Computed values

CaMg2P2 [P-3m1] / r²SCAN / harmonic average of the effective mass of holes over crystal directions 0.376 m_0 / G<sub>VRH</sub> 46.27 GPa / VRH Young's modulus 111.2 GPa / elastic stiffness constant C<sub>11</sub> 128.2 GPa / elastic stiffness constant C<sub>12</sub> 40.37 GPa